DFT results

formula, symmetry, system, theory, remark, result, measured
Pd4SnBi, "F-43m, No. 216", on the lattice of Ag4SnBi, PBEsol+DMFT, -, maximum PM-phase persistent d-shell moment 0.063 μB; largest instantaneous d-shell moment m_inst 0.672 μB; quasi-particle mass in units of the bare band mass 1.086, -
BaPt4Au, "P-6m2, No. 187", -, DFT-HSE06, -, compression modulus 147 GPa, -
MoGeO2, "C2/m, No. 12", -2% biaxial strain in the (010) plane, DFT-HSE06, -, calculated VBM–CBM gap 0.00 eV, -
BaSrZnSb2, "Cmc2_1, No. 36", -, DFT-PBEsol, -, calculated minimum direct energy gap 0.440 eV, -
W2HfSi2C5, "P3m1, No. 156", -, PET-MAD-S 1.6 (machine-learned potential), -, G_H 79.63 GPa; Young's modulus (Voigt–Reuss–Hill average) 211.6 GPa; elastic stiffness c11 306.5 GPa; elastic stiffness c12 119.0 GPa; elastic stiffness c13 157.0 GPa; elastic stiffness c33 398.7 GPa, -
AsSe5F, "P1, No. 1", -, HSE06+D3(BJ), -, formation energy -0.34 eV atom⁻¹, -
Sn3Ge2S10, P-3m1, -0.8% biaxial strain in the (0001) plane, DSH, -, calculated minimum direct energy gap 2.184 eV, -
Ti2Se, "P6_3/mmc, No. 194", on the lattice of Hf2Se, DFT-r2SCAN, -, average nearest-neighbor distance ⟨d_NN⟩ 2.756 Å; ⟨d⟩ from the Ti site to its 6 NNs 2.891 Å, -
CdS, "P4_2/mnm, No. 136", "-3.6% uniaxial strain along [110], other dimensions held", Stillinger-Weber (force field), -, elastic strain energy 15.29 meV atom⁻¹; uniaxial stress σ (positive in tension) -5.244 GPa, -
Pd4ZnCuAl2, Cmmm, -, r2SCAN+SOC, -, calculated VBM–CBM gap 0.00 eV, -
Ca2InPN4, "Pmn2_1, No. 31", -, r2SCAN+D4, without LO-TO splitting, ω_max(Γ) 938 cm⁻¹, -
Ca2Y4SO7, "R3m, No. 160", -, r2SCAN+D3(BJ)-ATM, -, electron band mass 0.74 mₑ, -
LaNiGe, P4/nmm, on the lattice of LaRuGe, DFT-PBEsol, -, DOS within ~0.2 eV of E_F 0.806 states/eV per atom; direction-averaged Drude plasma frequency 2.859 eV; intraband plasma energy for polarisation parallel to the basal plane 3.115 eV; intraband plasma frequency ω_p (E ∥ c) 2.261 eV; ρ × λ (directional average) 19.13 10⁻¹⁶ Ω m²; product of resistivity and electron mean free path in the ab plane 16.27 10⁻¹⁶ Ω m², -
Sn3As4, "I-43d, No. 220", -, DFT-PBEsol, -, formation energy 0.13 eV atom⁻¹, -
ScAlN2, P4/mmm, at 6 GPa, DD-PBE0, -, calculated VBM–CBM gap 1.31 eV, -
cubic perovskite SrSiO3, -, -, revTPSS, -, formation energy -2.86 eV atom⁻¹, "SrSiO3 (C2/c): formation enthalpy = -371.2 kcal/mol (single crystal, 298 K)"